Computed values

Compound & Case & Theory & Remark & Quadrupole coupling C_Q of ¹⁷O [MHz] \\
\hline
amorphous InGaZnO4 of low density (4.75 g/cm³) & O atom (bonded to 1 In, 1 Ga and 1 Zn at 1.80 to 2.07 Å), defect-free, quenched sample 1 & r2SCAN with semicore states & such values missed their lab check; a learned potential made the glass & 5.20 \\